Calculated properties

Within r²SCAN, MoN₄Yb₂ (Pnma) is found to have a magnetization M of 0.21 Bohr magnetons per atom. Within r²SCAN, InNbTiV (P4/mmm) is found to have a magnetization M of 0.00 Bohr magnetons per atom. Within r²SCAN, Li₂O₃Rh (C2/m) (remark: the magnetic order is undecided) is found to have a magnetization M of 0.17 Bohr magnetons per atom. GaAl2BN4 (P42/mmc) was studied in r²SCAN, where its magnetization M equals 0.00 Bohr magnetons per atom.